DFT results

Crystal; Case; Method; Remark; Result
Al in place of Hf paired with a vacancy of O at the 180° domain wall on (100) in polar orthorhombic (Pca21) HfO2; with the tetragonal pattern kept and the polar layers in register, charge +1, defect at (0, 0, 0) and (0.25, -0.25, -0.25) of the non-polar parent's cell, 3-fold O site, one defect per 51 Å² of wall, wall moving with oxygen staying in its cation tetrahedron; PBEsol on r2SCAN+rVV10 geometries; "not checked against measurements; the wall slides freely from some places; the fixed cell favours places midway through a step; depends on the cell's width; uncorrected for its images' field, which can attract the wall"; "overall migration barrier of the domain wall past the defect in the easier direction 0.623 eV; ΔE_barrier for the DW to pass the defect, overall, harder direction 0.985 eV"
a vacancy of O at the 180° domain wall on (010) in polar orthorhombic (Pca21) Hf0.5Zr0.5O2; with the tetragonal pattern kept and the polar layers in register, cations ordered in planes that alternate along c, at +1% biaxial strain across the polar axis, charge +2, defect at (0.25, 0.75, 0.25) of the non-polar parent's cell, 3-fold O site, one defect per 53 Å² of wall, wall moving with oxygen staying in its cation tetrahedron; r2SCAN on r2SCAN+rVV10 geometries; "not checked against measurements; the periodic cell distorts the wall's potential step; the wall slides freely from some places; uncorrected for its images' field, which can attract the wall"; "overall migration barrier of the domain wall past the defect in the easier direction 0.671 eV; ΔE_barrier for the DW to pass the defect, overall, harder direction 0.693 eV"
(Y_Hf, V_O) defect pair at the 180° domain wall parallel to (010) in the polar orthorhombic Pca2₁ phase of Hf0.5Zr0.5O2; tetragonal distortion pattern retained, polar layers in registry, alternating cation planes along [001], q = +1, defect pair at fractional coordinates (0, 0, 0) and (0.25, -0.25, 0.25) of the nonpolar parent, 3-coordinate O site, 53 Å² of wall per pair, wall migration without oxygen leaving its cation tetrahedron; PBEsol on r2SCAN+rVV10 geometries; "not checked against measurements; the wall slides freely from some places; a well on the path isn't counted; uncorrected for its images' field, which can attract the wall"; "overall migration barrier of the domain wall past the defect in the easier direction 0.575 eV; ΔE_barrier for the DW to pass the defect, overall, harder direction 0.665 eV"
La-on-Hf substitutional defect at a head-to-tail 90° domain wall parallel to (011) in polar o-phase (Pca21) HfO2; twin with axes permuted to (a,c,b), O remaining in its tetrahedral cation cage as the wall advances, one defect of charge -1 per 74 Å² of wall, located at (0.5, 0.5, 0) in the nonpolar parent cell; LDA on r2SCAN+rVV10 geometries; "not checked against measurements; the periodic cell distorts the wall's potential step; the wall slides freely from some places; uncorrected for its images' field, which can attract the wall"; "overall migration barrier of the domain wall past the defect in the easier direction 0.508 eV; ΔE_barrier for the DW to pass the defect, overall, harder direction 0.580 eV"
N-for-O substitution at the (010)-plane 180° ferroelectric domain wall in o-phase (Pca2_1) Hf0.5Zr0.5O2; with the tetragonal pattern kept and the polar layers in register, cations ordered in planes that alternate along c, at +1% biaxial strain across the polar axis, charge -1, defect at (0.25, 0.75, 0.25) of the non-polar parent's cell, 3-fold O site, one defect per 53 Å² of wall, wall moving with oxygen staying in its cation tetrahedron; r2SCAN on r2SCAN+rVV10 geometries; "not checked against measurements; the wall slides freely from some places; uncorrected for its images' field, which can attract the wall"; "overall migration barrier of the domain wall past the defect in the easier direction 0.351 eV; ΔE_barrier for the DW to pass the defect, overall, harder direction 0.365 eV"
Y in place of Hf paired with a vacancy of O at the 180° domain wall on (100) in polar orthorhombic (Pca21) HfO2; with the tetragonal pattern kept and the polar layers in register, charge +1, defect at (0, 0, 0) and (0.25, -0.25, 0.25) of the non-polar parent's cell, 3-fold O site, one defect per 51 Å² of wall, wall moving with oxygen staying in its cation tetrahedron; r2SCAN on r2SCAN+rVV10 geometries; "not checked against measurements; the defect changes its form as the wall passes; a layer can be half reversed, so the wall's places are only nominal; the wall slides freely from some places; the fixed cell favours places midway through a step; depends on the cell's width; uncorrected for its images' field, which can attract the wall"; "overall migration barrier of the domain wall past the defect in the easier direction 0.819 eV; ΔE_barrier for the DW to pass the defect, overall, harder direction 0.928 eV"
Sc in place of Al paired with Sc in place of Al at the 180° domain wall on (10-10) in wurtzite AlN; the zigzag inversion boundary IDB*, charge 0, defect at (0.333, 0.667, 0) and (-0.667, -0.333, 0) of the non-polar parent's cell, one defect per 185 Å² of wall, wall moving held flat; HSE06 on r2SCAN+rVV10 geometries; not checked against measurements; "overall migration barrier of the domain wall past the defect in the easier direction 6.024 eV; ΔE_barrier for the DW to pass the defect, overall, harder direction 6.024 eV; Eb of the pristine domain wall (same wall area) 5.947 eV"
(Y_Zr, V_O) defect pair at the 180° domain wall parallel to (100) in the polar orthorhombic Pca2₁ phase of ZrO2; same tetragonal distortion in both domains, no polar-layer offset, q = +1, complex at nonpolar parent coordinates (0, 0, 0) and (0.25, -0.25, 0.25), 3-coordinate O site, 51 Å² of DW per complex, DW motion without O leaving its cation tetrahedron; HSE06 on r2SCAN+rVV10 geometries; "not checked against measurements; the defect changes its form as the wall passes; a layer can be half reversed, so the wall's places are only nominal; the wall slides freely from some places; the fixed cell favours places midway through a step; depends on the cell's width; uncorrected for its images' field, which can attract the wall"; "overall migration barrier of the domain wall past the defect in the easier direction 0.614 eV; ΔE_barrier for the DW to pass the defect, overall, harder direction 0.686 eV"